Computed values

| crystal | space group | case | functional | remark | result |
|---|---|---|---|---|---|
| Mg2Zr4In9Pb | P1 | far pair | MS0 | doubtful: it includes the strain energy of another functional's geometry | defect–defect interaction energy (negative if attractive) -0.073 eV |
| tetragonal Ba₂Pb₂HfZr₃O₁₂ | P-4m2 | - | MS1 | doubtful | harmonic mean of the directional hole effective masses 1.599 m0 |